{"compound": "monoclinic HfO2", "space_group": "P21/c", "system": "S on O's site next to interstitial F, charge 0, spin 1/2, on the O site with 3 Hf at a mean 2.08 Å, about C1 symmetry, nucleus: O with 3 Hf at 2.06 to 2.12 Å, 2.48 Å from the atom with the most spin", "method": "DD-PBE0 on HSE06 geometries", "remark": "this charge is never the stable one", "isotropic ¹⁷O hyperfine coupling a [MHz]": -30.9, "axial ¹⁷O hyperfine coupling b (A∥ = a + 2b) [MHz]": -17.1, "quadrupole coupling eQVzz/h of ¹⁷O [MHz]": -1.27, "net spin on the atom (in its Voronoi cell) [electrons]": 0.103}